Simulation summary

compound  space group  case  method  remark  result
corundum (Al2O3)  -  carbon incorporated on the aluminum sublattice next to an aluminum monovacancy, charge +1, spin 3/2, about C1 symmetry, nucleus: O with 4 Al at 1.87 to 2.01 Å, 10.32 Å from the atom with the most spin  HSE06 hybrid DFT  a state with opposed spins is lower; the ground state is unsure  isotropic hyperfine parameter a for ¹⁷O -8.77 MHz; axial component of the ¹⁷O hyperfine tensor, (A∥ − A_iso)/2 -7.64 MHz; ¹⁷O quadrupole coupling constant 3.20 MHz; asymmetry parameter η 0.62; Voronoi spin population of the atom 0.130 electrons; s-projected spin magnetization within the atom's PAW sphere 0.004 electrons
monoclinic HfO2  P21/c  Tc on Hf's site, charge -2, spin 1/2, about C1 symmetry, nucleus: O with 2 Hf at 2.00 to 2.03 Å and 1 Tc at 2.07 Å, 2.07 Å from the atom with the most spin  PBEsol on HSE06 geometries  -  isotropic hyperfine parameter a for ¹⁷O 0.58 MHz; axial component of the ¹⁷O hyperfine tensor, (A∥ − A_iso)/2 -4.96 MHz; ¹⁷O quadrupole coupling constant -2.26 MHz; Voronoi spin population of the atom 0.037 electrons